DFT-PBEsol run on orthorhombic MgGaB2C2 (Pmm2), using the MgAlB2C2 cell parameters finished: nearest-neighbor distance averaged over all atoms = 1.848 Å, ⟨dNN⟩ (Ga site, 12-fold coordination) = 2.734 Å
DFT-PBE run on tetragonal CrMoO6 (P4/mmm), using the WMoO6 cell parameters finished: nearest-neighbor distance averaged over all atoms = 1.889 Å, ⟨dNN⟩ (Cr site, 6-fold coordination) = 1.887 Å
DFT-PBEsol run on bromellite (BeO), +1.12% [0001]/[11-20] shear strain finished: nearest-neighbor distance averaged over all atoms = 1.643 Å, smallest first-neighbour distance of beryllium = 1.643 Å, distance from beryllium to the furthest atom in its first coordination sphere = 1.654 Å
DFT-PBEsol run on BiSbSe2Te, freestanding sheet, +0.75% in-plane biaxial strain finished: nearest-neighbor distance averaged over all atoms = 2.892 Å, thickness between the outermost atoms = 7.128 Å, smallest first-neighbour distance of antimony = 2.808 Å, distance from antimony to the furthest atom in its first coordination sphere = 3.135 Å
DFT-PBE run on rhombohedral AlP (R-3m), using the GaP cell parameters finished: nearest-neighbor distance averaged over all atoms = 2.305 Å, ⟨dNN⟩ (Al site, 4-fold coordination) = 2.433 Å
DFT-PBEsol run on tetragonal ordered Mg0.5Cd0.25Zn0.25O (P4/mmm), +2% equibiaxial strain in (110), other strain components zero finished: nearest-neighbor distance averaged over all atoms = 2.223 Å, smallest first-neighbour distance of magnesium = 2.223 Å, distance from magnesium to the furthest atom in its first coordination sphere = 2.245 Å
DFT-PBEsol run on TaNb5N6 (C2/m), +2% biaxial strain in the (001) plane, other dimensions held finished: nearest-neighbor distance averaged over all atoms = 2.183 Å, smallest first-neighbour distance of nitrogen = 2.107 Å, distance from nitrogen to the furthest atom in its first coordination sphere = 2.292 Å
DFT-PBEsol run on IrRuCl6, freestanding sheet, uniaxial strain εxx = +2%, x ∥ shortest lattice vector finished: nearest-neighbor distance averaged over all atoms = 2.335 Å, thickness between the outermost atoms = 2.609 Å, smallest first-neighbour distance of iridium = 2.334 Å, distance from iridium to the furthest atom in its first coordination sphere = 2.337 Å, transverse in-plane strain ε_trans = -0.841 %
DFT-PBE run on L10 MnAl, using the MnGa cell parameters finished: nearest-neighbor distance averaged over all atoms = 2.652 Å, ⟨dNN⟩ (Al site, 12-fold coordination) = 2.671 Å
DFT-PBE run on trigonal Ga2AlP3 (P3m1), +1% equibiaxial strain in (11-20), other strain components zero finished: nearest-neighbor distance averaged over all atoms = 2.395 Å, smallest first-neighbour distance of gallium = 2.396 Å, distance from gallium to the furthest atom in its first coordination sphere = 2.411 Å
DFT-PBE run on orthorhombic Sr3Ru2SnO9 (Cmmm), +1.5% equibiaxial strain in (001), other strain components zero finished: nearest-neighbor distance averaged over all atoms = 2.177 Å, smallest first-neighbour distance of tin = 2.009 Å, distance from tin to the furthest atom in its first coordination sphere = 2.087 Å
DFT-PBEsol run on tetragonal ordered Mg0.75Cd0.125Zn0.125O (P4/mmm), +2% [001] uniaxial strain, lateral dimensions fixed finished: nearest-neighbor distance averaged over all atoms = 2.127 Å, smallest first-neighbour distance of oxygen = 2.053 Å, distance from oxygen to the furthest atom in its first coordination sphere = 2.323 Å